Computed values

With r2SCAN+rVV10, we obtain for monoclinic Ba2PdSb2 in C2/m an optical reflectivity R at 450 nm of 36 %, an optical reflectivity R at 550 nm of 38 %, an optical reflectivity R at 633 nm of 37 % and an optical reflectivity R at 650 nm of 37 %.

With r²SCAN, we obtain for rhombohedral Y2Au4Al in R-3m an average Bader volume of Y of 15.4 Å3, an average Bader volume of Au of 26.8 Å3 and an average Bader volume of Al of 10.4 Å3.

Calculations on Y3Fe2Al3O12 garnet with r2SCAN+U yield a V_zz at the Y nucleus of -6.45 ×10²¹ V/m², a quadrupole asymmetry parameter for yttrium of 0.30, a V_zz at the Fe nucleus of -0.66 ×10²¹ V/m², a quadrupole asymmetry parameter for iron of 0.01, a V_zz at the Al nucleus of -1.61 ×10²¹ V/m² and a quadrupole asymmetry parameter for aluminum of 0.00.

With r²SCAN, we obtain for tetragonal Sc2CoGaSe in P4/nmm an average Bader volume of Sc of 11.8 Å3, an average Bader volume of Co of 14.3 Å3, an average Bader volume of Ga of 21.9 Å3 and an average Bader volume of Se of 30.5 Å3.

Calculations on monoclinic molybdic anhydride in Pc with r2SCAN+rVV10 yield a m_h* (DOS) of 4.0 m_e, an effective valence band density of states (300 K) of 2e+20 cm^-3 and a splitting of the top two valence bands of 0.49 eV.

With r²SCAN, we obtain for orthorhombic Sr2CuSi in Amm2 a V_zz at the Cu nucleus of -7.03 ×10²¹ V/m², a quadrupole asymmetry parameter for copper of 0.09, a modulus of the copper nuclear quadrupole coupling e²Qq/h of 37.4 MHz, a highest Cu NQR frequency of 18.7 MHz, a V_zz at the Si nucleus of 2.49 ×10²¹ V/m² and a quadrupole asymmetry parameter for silicon of 0.27.

Calculations on trigonal Li3NdSb2 in P-3m1 with HSE06 (remark: 4f levels left out) yield a calculated lowest direct bandgap of 1.12 eV.

Calculations on orthorhombic BaPuO4 in Pbcm with r2SCAN+U yield a ⟨q_Bader⟩(Ba) of 1.64 e, a ⟨q_Bader⟩(Pu) of 2.69 e and a ⟨q_Bader⟩(O) of -1.08 e.

Calculations on orthorhombic In2BiTe in Cmcm with HSE06 yield a calculated energy band gap of 0.0 eV.

Calculations on Bi2Sb3 in Cm with r2SCAN+rVV10 yield an elastic stiffness C46 of -16.0 GPa.

With r²SCAN, we obtain for hexagonal Nb3CuAl3Si2 in P-62m a Nb 4d partial density of states at the Fermi level per eV per Nb atom of 1.11, a Cu 3d partial density of states at the Fermi level per eV per Cu atom of 0.10, an Al 3p partial density of states at the Fermi level per eV per Al atom of 0.16 and a Si 3p partial density of states at the Fermi level per eV per Si atom of 0.066.

Calculations on triclinic C12H8BrCuN2 in P-1 with r2SCAN+rVV10 yield an average Bader volume of N of 12.9 Å3, an average Bader volume of H of 6.5 Å3, an average Bader volume of Cu of 14.6 Å3, an average Bader volume of C of 11.0 Å3 and an average Bader volume of Br of 38.5 Å3.

Calculations on La2Zn2O5 in Pnma with r²SCAN yield an average Bader volume of La of 18.6 Å3, an average Bader volume of Zn of 9.9 Å3 and an average Bader volume of O of 13.6 Å3.

Calculations on triclinic C6H6KNaO7 in P-1 with r2SCAN+rVV10 yield a convex hull distance ΔE_hull of 121 meV atom⁻¹, a cohesive energy of the solid of 4.93 eV per atom and a ρ of 1.96 g/cm³.

Calculations on tetragonal C4H12AuN in P4/nmm with r2SCAN+rVV10 yield an n-type DOS effective mass of 2.3 m_e, a 300 K effective density of conduction-band states N_C of 8.9e+19 cm^-3, a gap to the next-higher conduction band of 0.00 eV, a hole eff. mass of 2.1 m_e, a m_h* (DOS) of 2.2 m_e and an effective valence band density of states (300 K) of 8.1e+19 cm^-3.

With r2SCAN+rVV10, we obtain for monoclinic LaBiIn2Te4 in P2/m a Bi–Te nearest-neighbor distance of 3.19 angstrom, a La–Te nearest-neighbor distance of 3.21 angstrom and an In–Te nearest-neighbor distance of 3.32 angstrom.

Calculations on orthorhombic MoPdPt in Pmmm with r²SCAN yield a DOS at the Fermi level (SOC included) of 0.62 per eV per atom.

Calculations on rhombohedral BiMg2ZrO6 in R3 with r2SCAN + SOC yield a μ₀M_spin of 0.10 T.

Calculations on tetragonal BiNi9TeS8 in P4/mmm with r²SCAN (remark: metallic, and in good metals electrons carry most of the heat) yield a bulk modulus divided by modulus of rigidity of 1.89, a compressional wave velocity of 5.00 km s⁻¹, a v_t of 2.78 km s⁻¹, a mean sound speed of 3.10 km s⁻¹, a Debye temp. of 374 K and a lower limit of lattice thermal conductivity of 0.96 W/m-K.

With r²SCAN, we obtain for trigonal Mg3InGa8 in P3m1 an average Bader volume of Mg of 8.4 Å3, an average Bader volume of In of 24.9 Å3 and an average Bader volume of Ga of 22.4 Å3.

With r2SCAN+rVV10, we obtain for MoSe4Cl in P-1 an effective hole mass 15° away from the [1−11] direction of 1.1 m_e, an effective hole mass 17° away from the [110] direction of 1.4 m_e and an effective hole mass 15° away from the [1−1−1] direction of 2.5 m_e.

Calculations on hexagonal Ni7B3 in P63mc with r²SCAN yield a bulk elastic modulus of 244 GPa.

With r2SCAN+rVV10, we obtain for monoclinic Sr6P3S in P21/c an occupation n_3p per P atom of 4.9, an occupied P 3p band centre relative to E_F of -2.25 eV, an occupation n_3p per S atom of 5.4 and an occupied S 3p band centre relative to E_F of -4.31 eV.

Calculations on triclinic LaI4 in P-1 with r2SCAN+rVV10 yield a convex hull distance ΔE_hull of 32 meV atom⁻¹, a cohesive energy of the solid of 3.39 eV per atom, a ρ of 5.00 g/cm³ and a formation energy with SOC of -1.373 eV per atom.